{"formula": "CaO2", "sg": "Pna21", "xc": "OFR2", "remark": "doubtful", "me* [m0]": 1.98}
{"formula": "Co5Hg", "sg": "Cmmm", "xc": "DFT-PBEsol", "average volume per atom [Å³ per atom]": 12}